When MnFeCo2 (P4/mmm) is calculated with DFT-r2SCAN, the mean atoms-in-molecules (AIM) charge on Mn is 0.45 e, the mean atoms-in-molecules (AIM) charge on Fe is 0.28 e and the mean atoms-in-molecules (AIM) charge on Co is -0.37 e.
We ran r2SCAN+rVV10 on C11H20Cl2GeN2 (Cc) and found that its mean atoms-in-molecules (AIM) charge on N is -1.30 e, its mean atoms-in-molecules (AIM) charge on H is 0.04 e, its mean atoms-in-molecules (AIM) charge on Ge is 1.03 e, its mean atoms-in-molecules (AIM) charge on C is 0.19 e and its mean atoms-in-molecules (AIM) charge on Cl is -0.64 e.
When Mn2NbGa (P4/mmm) is calculated with DFT-r2SCAN, the mean atoms-in-molecules (AIM) charge on Mn is -0.03 e, the mean atoms-in-molecules (AIM) charge on Nb is 0.57 e and the mean atoms-in-molecules (AIM) charge on Ga is -0.51 e.
We ran DFT-r2SCAN on CaYIrO6 (P-31c) and found that its mean atoms-in-molecules (AIM) charge on Ca is 1.65 e, its mean atoms-in-molecules (AIM) charge on Y is 2.25 e, its mean atoms-in-molecules (AIM) charge on Ir is 2.43 e and its mean atoms-in-molecules (AIM) charge on O is -1.06 e.